Calculated properties

With r2SCAN+U, we obtain for a random solid solution of Sr3Fe3Nb0.2Sb0.8Si2O14 (P321) an avg. NN spacing (Nb–O) of 1.99 Å and an avg. NN spacing (Sb–O) of 1.98 Å. Calculations on a random solid solution of Hf0.5Ti0.5CuSn (P6_3mc) with DFT-r2SCAN yield a mean nearest-neighbour Ti–Ti distance of 3.12 Å, an avg. NN spacing (Ti–Hf) of 3.16 Å, an avg. NN spacing (Ti–Cu) of 3.01 Å, an avg. NN spacing (Ti–Sn) of 2.97 Å, a mean nearest-neighbour Hf–Hf distance of 3.20 Å and an avg. NN spacing (Hf–Cu) of 3.01 Å. Calculations on a random solid solution of GdYTi2O7 (Fd-3m) with DFT-r2SCAN yield an avg. NN spacing (Gd–O) of 2.43 Å and an avg. NN spacing (Y–O) of 2.41 Å. Calculations on a random solid solution of Cu0.5Ag1.5ZnSiS4 (Pc) with DFT-r2SCAN yield an avg. NN spacing (Ag–S) of 2.54 Å and an avg. NN spacing (Cu–S) of 2.34 Å. With r2SCAN+rVV10, we obtain for a random solid solution of Ti0.367Hf0.633S3 (P2_1/m) an avg. NN spacing (Hf–S) of 2.61 Å and an avg. NN spacing (Ti–S) of 2.54 Å. With DFT-r2SCAN, we obtain for a random solid solution of Hf0.25Zr0.75O2 (P2_1/c) an avg. NN spacing (Zr–O) of 2.16 Å and an avg. NN spacing (Hf–O) of 2.15 Å. With r2SCAN+U, we obtain for a random solid solution of GdSc0.75Ti0.25O3 (Pnma) an avg. NN spacing (Ti–O) of 2.06 Å and an avg. NN spacing (Sc–O) of 2.10 Å. Calculations on a random solid solution of Nb3Te0.25Bi0.75 (Pm-3n) with DFT-r2SCAN yield an avg. NN spacing (Nb–Te) of 2.96 Å and an avg. NN spacing (Nb–Bi) of 2.99 Å. Calculations on a random solid solution of Ba2Sn0.722Zr0.278O4 (I4/mmm) with DFT-r2SCAN yield an avg. NN spacing (Sn–O) of 2.08 Å and an avg. NN spacing (Zr–O) of 2.10 Å. Calculations on a random solid solution of MnGa0.5Ir0.5 (P4/mmm) with DFT-r2SCAN yield an avg. NN spacing (Mn–Ir) of 2.69 Å, an avg. NN spacing (Mn–Ga) of 2.70 Å, a mean nearest-neighbour Ir–Ir distance of 2.84 Å, an avg. NN spacing (Ir–Ga) of 2.72 Å and a mean nearest-neighbour Ga–Ga distance of 2.89 Å. With DFT-r2SCAN, we obtain for a random solid solution of Al3CoC3 (R-3m) an avg. NN spacing (Al–C) of 2.05 Å and an avg. NN spacing (Co–C) of 2.02 Å. With DFT-r2SCAN, we obtain for a random solid solution of CdSiAsP (I-42d) an avg. NN spacing (Cd–As) of 2.64 Å, an avg. NN spacing (Cd–P) of 2.58 Å, an avg. NN spacing (Si–As) of 2.35 Å and an avg. NN spacing (Si–P) of 2.27 Å. With DFT-r2SCAN, we obtain for a random solid solution of Nb0.5Ta0.5N (P-6m2) an avg. NN spacing (Ta–N) of 2.22 Å and an avg. NN spacing (Nb–N) of 2.24 Å. With r2SCAN+U, we obtain for a random solid solution of BiAl0.5Fe0.5O3 (R3c) an avg. NN spacing (Fe–O) of 2.03 Å and an avg. NN spacing (Al–O) of 1.94 Å. With r2SCAN+U, we obtain for a random solid solution of Bi2Fe2.5Al1.5O9 (Pbam) an avg. NN spacing (Fe–O) of 1.95 Å and an avg. NN spacing (Al–O) of 1.89 Å. With DFT-r2SCAN, we obtain for a random solid solution of Mn0.25In0.75N (P6_3mc) an avg. NN spacing (In–N) of 2.16 Å and an avg. NN spacing (Mn–N) of 1.99 Å.